Compound  Symmetry  System  Functional  Remark  Result
monoclinic SbS₂  C2/m  two-dimensional crystal, 4 layers  HSE06+D3  -  calculated band gap 1.7 eV
tetragonal Fe₂CrCSn  P4/mmm  neutral chromium on the tin site, 30-atom cell, from the pure elements  mBEEF  doubtful: it includes the strain energy of another functional's geometry  formation energy 2.2 eV